Yb2O3 (Ia-3): calculated and measured properties

Debye temperature
- calculated, r²SCAN: 376 K
- experiment: 384.9 K (Mn2O3 type, polycrystal, 298 K, from elastic constants)